DFT results

compound, system, functional, remark, result
interfacial Ru at coincident Rh(111)/TiN(001), "substituting on the most open Rh site, one solute atom per 1.00 nm², matched at 16:11 surface cells, rotated by 4.3°, TiN strained by 2.4% and -0.8%", r²SCAN, "not checked against measurements; an idealized interface, with no sites tried inside the TiN", segregation energy relative to a substitutional site in bulk Rh (negative = favorable segregation) 0.04 eV
Ni at the coincidence interface of Rh(111) with O-terminated α-quartz SiO2(0001), "one solute atom per 0.81 nm², matched at 13:4 surface cells, rotated by 13.9°, SiO2 strained by -1.5% and -1.5%", GGA-PBEsol, "not checked against measurements; an idealized interface, with no sites tried inside the SiO2", "minimum segregation energy over all sites, relative to a substitutional site in bulk Rh (negative if bound) -0.79 eV"